| formula | case | method | remark | mean bond distance of the stretching bonds [angstrom] |
|---|---|---|---|---|
| hydroxylated α-cristobalite SiO2(101) (single silanols, 4.9 OH/nm²) | band of the antisymmetric N-C stretch of CH3 bonded to N (mixed with the rock of CH3 bonded to N; the 3rd highest in wavenumber of 3 such; one mode per cell) at the reacting site after the step Hf-O-H* + SiH(NMe2)3 → Hf-O-SiH(NMe2)2* + HNMe2 (earlier: HfCl4 binds at O-H and loses Cl as HCl, then H2O replaces the grafted group's Cl with OH, releasing HCl (three times)), 1.6 nm² cell | DFT (PBEsol) | the product may have lower forms | 1.469 |